Computed values

At the hybrid DFT (HSE06) level, an N dangling bond (backed by two Si) with O in place of the N near the interface of Si3N4 on the polar faces of Al0.25Ga0.75N (1.8 Å into the amorphous Si3N4 from interface 2, the N face, (000-1), of Al0.25Ga0.75N against Si3N4) (remark: one site in one model; shallow levels aren't counted; the defect moves or rebonds away from this site) shows a q(EF = E_VBM), Al0.25Ga0.75N of 0.00 e and a stable defect charge state at EF = EC of Al0.25Ga0.75N of -2 e.